First-principles data

Compound; Symmetry; Theory; ΔEf [eV per atom]
half-Heusler ScPdBi; F-43m; DFT-PBEsol; -0.86